Simulation summary

We ran BLYP on a (110) slab of Ag2V2TiS6 [C2/m, #12] (thickness t = 9.5 Å) and found that its work function Φ is 4.97 eV. We ran DFT-r2SCAN on a (100) slab of MnNiCu2 [I4/mmm, #139] (thickness t = 7.0 Å) and found that its work function Φ is 4.31 eV. When a (001) slab of WCr [P4/nmm, #129] (thickness t = 18.0 Å) is calculated with DFT-PBEsol, the work function Φ is 4.39 eV. We ran DFT-r2SCAN on a (110) slab of Y5Ag [P4/mmm, #123] (thickness t = 7.5 Å) and found that its work function Φ is 2.85 eV. We ran EV93 on a (010) slab of MgLa3Pt2AuIn2 [Amm2, #38] (thickness t = 13.2 Å) and found that its work function Φ is 2.34 eV. When a (10-11) slab of AlB2 (aluminum diboride) [P6/mmm, #191] (thickness t = 18.3 Å) is calculated with DFT-HSE06 (remark: doubtful), the work function Φ is 4.33 eV. We ran DFT-HSE06 on a film, in (11-20) orientation, of Hf4InC2Sb (thickness t ≈ 8 Å (ordered-cell indices), As substitution at the outermost Sb sites) and found that its work function Φ is 3.67 eV. We ran DFT-PBEsol on a (100) slab of Y5Bi4Se [I4/m, #87] (thickness t = 14.5 Å) and found that its work function Φ is 3.69 eV. We ran HISS+SOC on a (100) slab of Sc2Pt2Ga [Immm, #71] (thickness t = 8.5 Å) and found that its work function Φ is 4.28 eV. We ran BLYP on a (010) film of Nb3MoRu2 (about 13 Å thick ({110} on the underlying cubic axes), with Ni for the outermost Ru) and found that its work function Φ is 3.24 eV. When a (110) slab of Ti2WNi [P4/mmm, #123] (thickness t = 8.8 Å) is calculated with DFT (LDA), the work function Φ is 4.21 eV. We ran rMS-RPBEl on a (010) slab of InPd4Sb3 [Imm2, #44] (thickness t = 11.2 Å) and found that its work function Φ is 4.77 eV.